[r2SCAN] a stack of Si3N4 on the polar faces of GaN, interface 2, the N face, (000-1), of GaN against Si3N4 (remark: one small model of the interface; the same calculation in HSE06 missed its lab check): valence band offset (VBM of GaN less that of amorphous Si3N4) = -0.37 eV, conduction band offset (CBM of amorphous Si3N4 less that of GaN) = 1.56 eV
[HISS] stack of amorphous HfO2 on amorphous SiO2 (model 2), at interface 2 (remark: one small model of the interface; the same calculation in HSE06 missed its lab check): valence band offset (VBM of amorphous HfO2 less that of amorphous SiO2) = 0.58 eV, conduction band offset (CBM of amorphous SiO2 less that of amorphous HfO2) = 1.61 eV
[r2SCAN] Si(110)/SiO₂/HfO₂ stack on the silicon substrate, interface 3, the second interface of SiO2 with HfO2 (remark: one small model of the interface; the same calculation in HSE06 missed its lab check): valence band offset (VBM of amorphous SiO2 less that of amorphous HfO2) = -0.58 eV, conduction band offset (CBM of amorphous HfO2 less that of amorphous SiO2) = -1.34 eV
[TASK] a stack of orthorhombic HfO2(100) on amorphous Al2O3, interface 2 (remark: one small model of the interface; the same calculation in HSE06 missed its lab check): valence band offset (VBM of orthorhombic HfO2 less that of amorphous Al2O3) = -0.59 eV, conduction band offset (CBM of amorphous Al2O3 less that of orthorhombic HfO2) = 0.90 eV
[TASK] a stack of Al2O3 on Ga-terminated GaSb(001), interface 1, the upper cation-terminated (001) face of GaSb against Al2O3 (remark: one small model of the interface; the same calculation in HSE06 missed its lab check): valence band offset (VBM of GaSb less that of amorphous Al2O3) = 2.67 eV, conduction band offset (CBM of amorphous Al2O3 less that of GaSb) = 2.79 eV
[HSE06 on r2SCAN+rVV10 geometries] monolayer HfSe2 on a polar monolayer of α-In2Se3-type Ga2Se3, 1×1 on 1×1 cells, the polar layer strained to fit, the polar layer's dipole away from HfSe2, which lies on its sixfold side (remark: not checked against measurements): valence band offset (HfSe2's edge minus the polar layer's) = 0.486 eV, valence band edge of HfSe2 relative to the vacuum below the polar layer = -4.778 eV, conduction band offset (HfSe2's edge minus the polar layer's) = -0.288 eV, conduction band edge of HfSe2 relative to the vacuum below the polar layer = -3.546 eV
[r2SCAN] stack of HfO2/SiO2 on Si0.5Ge0.5(001) strained to Si, interface 2, the first interface of SiO2 with HfO2 (remark: one small model of the interface; the alloy is an ordered stand-in; the same calculation in HSE06 missed its lab check): valence band offset (VBM of amorphous SiO2 less that of amorphous HfO2) = -0.23 eV, conduction band offset (CBM of amorphous HfO2 less that of amorphous SiO2) = -1.69 eV
[optB86b-vdW] PtS₂ monolayer on a polar CuInP₂S₆ monolayer, (√3×√3)R30° on (1×1), polar layer strained to fit, with PtS₂ on its Cu-free face and its dipole pointing away from that face (remark: not checked against measurements): valence band offset (PtS2's edge minus the polar layer's) = 0.229 eV, valence band edge of PtS2 relative to the vacuum below the polar layer = -5.774 eV, conduction band offset (PtS2's edge minus the polar layer's) = 0.271 eV, conduction band edge of PtS2 relative to the vacuum below the polar layer = -4.126 eV
[TASK] a stack of amorphous HfO2 on amorphous In3GaZn2O8, interface 2 (remark: one small model of the interface; the same calculation in HSE06 missed its lab check): valence band offset (VBM of amorphous In3GaZn2O8 less that of amorphous HfO2) = 0.15 eV, conduction band offset (CBM of amorphous HfO2 less that of amorphous In3GaZn2O8) = 3.10 eV
[rev-vdW-DF2 with spin-orbit coupling] HfSe₂ monolayer supported on a polar α-In₂Se₃-like In₂S₃ monolayer, (1×1)/(1×1) cell, lattice mismatch taken up by the polar layer, its dipole and fourfold-coordinated side facing HfSe₂ (remark: not checked against measurements): valence band offset (HfSe2's edge minus the polar layer's) = -0.069 eV, valence band edge of HfSe2 relative to the vacuum below the polar layer = -6.969 eV, conduction band edge of HfSe2 relative to the vacuum below the polar layer = -6.669 eV
[TASK] a stack of SiO2 on Si0.5Ge0.5(001) strained to Si, interface 2 (remark: one small model of the interface; the alloy is an ordered stand-in; the same calculation in HSE06 missed its lab check): valence band offset (VBM of Si0.5Ge0.5 less that of amorphous SiO2) = 4.43 eV, conduction band offset (CBM of amorphous SiO2 less that of Si0.5Ge0.5) = 3.35 eV
[HISS] a stack of Al2O3 on In-terminated InP(001), interface 2, the lower cation-terminated (001) face of InP against Al2O3 (remark: one small model of the interface; the same calculation in HSE06 missed its lab check): valence band offset (VBM of InP less that of amorphous Al2O3) = 1.76 eV, conduction band offset (CBM of amorphous Al2O3 less that of InP) = 3.05 eV
[HISS] stack of SiO2 on GaN(1-100), at interface 1 (remark: one small model of the interface; the same calculation in HSE06 missed its lab check): valence band offset (VBM of GaN less that of amorphous SiO2) = 1.15 eV, conduction band offset (CBM of amorphous SiO2 less that of GaN) = 3.33 eV
[r2SCAN+rVV10] stack of amorphous SiO2 on monolayer MoS2, at interface 2 (remark: one small model of the interface; the same calculation in HSE06 missed its lab check): valence band offset (VBM of monolayer MoS2 less that of amorphous SiO2) = 2.14 eV, conduction band offset (CBM of amorphous SiO2 less that of monolayer MoS2) = 2.37 eV
[r2SCAN] stack of SiO2 on 4H-SiC(1-100), at interface 2 (remark: one small model of the interface; the same calculation in HSE06 missed its lab check): valence band offset (VBM of 4H-SiC less that of amorphous SiO2) = 2.07 eV, conduction band offset (CBM of amorphous SiO2 less that of 4H-SiC) = 1.68 eV
[HSE06] stack of SiO2 on Si(110) (model 2), at interface 2 (remark: one small model of the interface; this method missed its lab check): valence band offset (VBM of Si less that of amorphous SiO2) = 3.70 eV, conduction band offset (CBM of amorphous SiO2 less that of Si) = 2.64 eV